Simulation summary

Within r²SCAN, a dilute Pt solute in AlB2-type TiB2 is found to have a solution enthalpy ΔH_sol of platinum of 2.75 eV, a platinum solution energy E_sol at saturation of 3.18 eV and a relaxation volume of the Pt solute of 3.2 Å³.
A dilute Pt solute in Sc2C in P-3m1 was studied in r²SCAN, where its solution enthalpy ΔH_sol of platinum equals -0.84 eV, its platinum solution energy E_sol at saturation equals 2.30 eV, its relaxation volume of the Pt solute equals 10.5 Å³ and its binding energy between a vacancy and a solute Pt atom equals 0.01 eV.